| Compound | Case | Method | Nearest-neighbor Al-S distance (charge state +1) [Å] | Displacement of Al from the lattice site in charge state +1 [Å] |
|---|---|---|---|---|
| zincblende cadmium monosulfide | substitutional aluminum impurity at the cadmium site | HSE06 hybrid DFT | 2.31 | 0.01 |